HSE06 (partly with r2SCAN force constants) + T-matrix and Boltzmann transport gives Si-site Ag in 4H-carborundum (4H phase, Si h-site, charge q = 0, 3 unpaired spins, defect density 1e20 cm⁻³) (remark: the same calculation in r2SCAN missed its lab check; leaves out scattering by the defect's spin or reorientation; from a small supercell, whose images affect the defect strongly) a mean phonon-defect scattering rate at 2 THz (force-constant perturbation only) of 0.22 ns⁻¹, a mean phonon-defect scattering rate at 3 THz (force-constant perturbation only) of 1.3 ns⁻¹, a mean phonon-defect scattering rate at 4 THz (force-constant perturbation only) of 5.0 ns⁻¹, a mean phonon-defect scattering rate at 6 THz (force-constant perturbation only) of 100 ns⁻¹, a mean phonon-defect scattering rate at 8 THz (force-constant perturbation only) of 120 ns⁻¹ and a mean phonon-defect scattering rate at 12 THz (force-constant perturbation only) of 89 ns⁻¹.
r2SCAN + T-matrix and Boltzmann transport predicts that Cu at a substitutional site in diamond (carbon) (charge state -1, 2 unpaired electrons, free-carrier scattering neglected, defect concentration 1 × 10²⁰ cm⁻³) (remark: this method missed its lab check on dopants that give free carriers; leaves out scattering by the defect's spin or reorientation; rough, as its spin state depends on the k-points) has a mean phonon-defect scattering rate at 4 THz (force-constant perturbation only) of 2.3 ns⁻¹, a mean phonon-defect scattering rate at 6 THz (force-constant perturbation only) of 17 ns⁻¹, a mean phonon-defect scattering rate at 8 THz (force-constant perturbation only) of 99 ns⁻¹, a mean phonon-defect scattering rate at 12 THz (force-constant perturbation only) of 270 ns⁻¹, a mean phonon-defect scattering rate at 16 THz (force-constant perturbation only) of 200 ns⁻¹ and a mean phonon-defect scattering rate at 24 THz (force-constant perturbation only) of 110 ns⁻¹.